formula & method & Eckart tunneling correction factor for the highest transition state at 100 °C & Eckart tunneling correction factor for the highest transition state at 200 °C & Eckart tunneling correction factor for the highest transition state at 300 °C & Eckart tunneling correction factor for the highest transition state at 400 °C \\
\hline
gas-phase ligand exchange between GeH$_{4}$ and SiH$_{3}$N(CH$_{3}$)$_{2}$ to form GeH$_{3}$N(CH$_{3}$)$_{2}$ and SiH$_{4}$ & ωB97M-V//ωB97X-D3(BJ) & 1.1 & 1 & 1 & 1 \\